PET-MAD-S 1.6+D3(BJ) (machine-learned potential) predicts that Ag3 Cd2 Cu1 Ge2 Se4 Te4 (space group P1, No. 1) has a transverse sound velocity vt of the polycrystalline aggregate of 1.549 km/s and a ΘD (elastic) of 171.6 K. EAM (force field) predicts that the Co-Ni-Pt-Cu compound Co₂NiPt₇Cu₆ (space group P1, No. 1) has a transverse sound velocity vt of the polycrystalline aggregate of 1.864 km/s and a ΘD (elastic) of 267.1 K. PBEsol predicts that the Fe-Al compound Fe₄Al₃ (space group I4/mmm, No. 139) has a transverse sound velocity vt of the polycrystalline aggregate of 3.405 km/s and a ΘD (elastic) of 491.3 K. MACE-MPA-0 (machine-learned potential) gives Cd2Hg2ZnSe2S3 (space group Cm) a transverse sound velocity vt of the polycrystalline aggregate of 1.615 km/s and a ΘD (elastic) of 180.9 K. PET-OMat-S (machine-learned potential) predicts that Ba1 Co1 O8 S1 Se1 (space group Cm, No. 8) has a transverse sound velocity vt of the polycrystalline aggregate of 2.264 km/s and a ΘD (elastic) of 303.6 K. MACE-MPA-0 (machine-learned potential) gives Au1 Co4 Cu3 Ni2 Pt6 (space group P1, No. 1) a transverse sound velocity vt of the polycrystalline aggregate of 2.218 km/s and a ΘD (elastic) of 310.5 K. MACE-MPA-0 (machine-learned potential) predicts that the Ca-Ta-Ni-Pd compound Ca₂Ta₂NiPd₁₁ (space group I4/mmm, No. 139) has a transverse sound velocity vt of the polycrystalline aggregate of 2.392 km/s and a ΘD (elastic) of 313.8 K. SevenNet-l3i5 (machine-learned potential) predicts that Se2 Te1 Zn3 (space group I2₁2₁2₁, No. 24) has a transverse sound velocity vt of the polycrystalline aggregate of 2.027 km/s and a ΘD (elastic) of 237.0 K. PET-OMat-S (machine-learned potential) gives Ag6 P2 S7 Te1 (space group Pm, No. 6) a transverse sound velocity vt of the polycrystalline aggregate of 1.673 km/s and a ΘD (elastic) of 197.7 K. PET-OMat-S (machine-learned potential) gives Co2 Ni1 Pd1 Rh4 Sc8 (space group P2/m, No. 10) a transverse sound velocity vt of the polycrystalline aggregate of 2.575 km/s and a ΘD (elastic) of 337.4 K. MACE-MPA-0 (machine-learned potential) predicts that the Hf-Ti-Cr-Ir compound Hf₃TiCr₂Ir₂ (space group I4mm, No. 107) has a transverse sound velocity vt of the polycrystalline aggregate of 2.123 km/s and a ΘD (elastic) of 278.6 K. PBEsol gives the Co-Pt-Ni compound Co₂PtNi₃ (space group R3̄m, No. 166) a transverse sound velocity vt of the polycrystalline aggregate of 2.890 km/s and a ΘD (elastic) of 429.4 K. PET-OMat-S (machine-learned potential) predicts that Fe4 Mg1 Mn2 N2 Zn1 (space group I4/mmm, No. 139) has a transverse sound velocity vt of the polycrystalline aggregate of 2.912 km/s and a ΘD (elastic) of 428.2 K. PBEsol predicts that Cu1 S1 Sc1 Se1 (space group C2/m, No. 12) has a transverse sound velocity vt of the polycrystalline aggregate of 2.669 km/s and a ΘD (elastic) of 333.1 K. SevenNet-0 (machine-learned potential) gives the vanadium zinc mercury nitride V₁₂ZnHg₃N₂ (space group I4mm, No. 107) a transverse sound velocity vt of the polycrystalline aggregate of 2.240 km/s and a ΘD (elastic) of 314.1 K. MACE-MPA-0+D3(BJ) (machine-learned potential) gives the yttrium scandium rhodium telluride Y₃ScRh₄Te₄ (space group P4̄3m, No. 215) a transverse sound velocity vt of the polycrystalline aggregate of 2.404 km/s and a ΘD (elastic) of 287.3 K. GAM predicts that Ga2Al2PSb3 (space group Pmm2) has a transverse sound velocity vt of the polycrystalline aggregate of 2.775 km/s and a ΘD (elastic) of 300.2 K. HSE06 predicts that La2Ir2ZnPd (space group C2/m) has a transverse sound velocity vt of the polycrystalline aggregate of 1.941 km/s and a ΘD (elastic) of 242.1 K. MACE-MPA-0 (machine-learned potential) predicts that Co1 Mo4 Nb1 Ta2 W1 (space group Cm, No. 8) has a transverse sound velocity vt of the polycrystalline aggregate of 2.720 km/s and a ΘD (elastic) of 360.6 K. SevenNet-0 (machine-learned potential) gives Ag2 Hg1 O1 Se1 Si1 Te2 (space group Cm, No. 8) a transverse sound velocity vt of the polycrystalline aggregate of 1.088 km/s and a ΘD (elastic) of 122.0 K. PBEsol predicts that ordered ZnSe₀.₄Te₀.₆ (space group Imm2, No. 44) has a transverse sound velocity vt of the polycrystalline aggregate of 2.138 km/s and a ΘD (elastic) of 241.2 K. HSE06 gives Br2 Cl2 Li1 Mn1 Na1 (space group Pm, No. 6) a transverse sound velocity vt of the polycrystalline aggregate of 1.892 km/s and a ΘD (elastic) of 215.6 K. PET-OMat-S (machine-learned potential) gives ordered Ta₀.₇₅Nb₀.₂₅Pt₃ (space group Fmm2, No. 42) a transverse sound velocity vt of the polycrystalline aggregate of 2.221 km/s and a ΘD (elastic) of 295.0 K. PET-OMat-S+D3(BJ) (machine-learned potential) gives Cu4 In4 S4 Se1 Te3 (space group P1, No. 1) a transverse sound velocity vt of the polycrystalline aggregate of 1.919 km/s and a ΘD (elastic) of 221.4 K.